Simulation summary

compound, symmetry, case, theory, remark, net moment [μB per atom]
FeHfF6, R-3m, -, MS-PBEl, -, 0.50
VCu4, C2/m, -, HSE06, not the ground state, 0.00
Pb2MnTeO6, Fm-3m, constrained to the Ba2MnTeO6 lattice, HSE12, -, 0.50
CaCrF6, R-3m, -, PBEsol, -, 0.25
CuCrO2, Cmcm, "ε_[100] = -1.5%, uniaxial", PBEsol, -, 0.00
CoNi3Cu2, P2/m, -, PBEsol, -, 0.50
ScMn2Si2, I4/mmm, constrained to the DyMn2Si2 lattice, WC, -, 0.70
CoNi2Ga, P4/mmm, "ε_[001] = -1%, uniaxial", PBEsol+SOC, -, 0.48
NdPdGa6, P4/mmm, -, optPBE-vdW, -, 0.45
Ba2CoZnO2Se2, P3m1, -, HSE06, not the ground state, 0.38
MnBeZn2O4, I-42m, -0.8% uniaxial strain along [110], PBEsol, -, 0.62
Fe2PtPd, Cmmm, -, PBEsol, -, 1.61
LiTiTe2, P-3m1, -, PBEsol, -, 0.14
Ta2Ti3CN4, P3m1, -, PBEsol, -, 0.09
NiIr2, P-3m1, constrained to the RuIr2 lattice, HSE06, -, 0.35
FeNi2S4, C2/m, constrained to the FeNi2Se4 lattice, HSE06, doubtful, 0.29